First-principles data

[HISS] arsenic on the gallium site near the Al₂O₃/arsenic-terminated GaAs(001) interface, 5.2 Å into the GaAs from interface 2, the lower As-terminated (001) face of GaAs against Al2O3, at a site bonded to 4 As (remark: one site in one model; the same calculation in HSE06 missed its lab check): transition level above valence band of GaAs (+2/+1) = 0.51 eV, transition level above valence band of GaAs (+1/0) = 0.86 eV
[DFT (r2SCAN)] H interstitial near the interface of pseudomorphic In₀.₅Ga₀.₅P with GaAs(001), 5.3 Å into the In0.5Ga0.5P from interface 1, bonded to 1 P at charge +1, bonded to 1 Ga at charge -1 (remark: one site in one model; its depth differs with its charge; the same calculation in HSE06 missed its lab check): transition level above valence band of GaAs (+1/-1) = 0.62 eV